Calculated properties

crystal, system, functional, remark, E − 0.125 E(perovskite CaTiO₃) − 0.875 E(perovskite CaHfO₃) [meV per formula unit]
perovskite CaTiO3 with 7 Hf for Ti in 8 formula units, "one quasi-random cell, stress-free", DFT (LDA), not checked against measurements, 36.3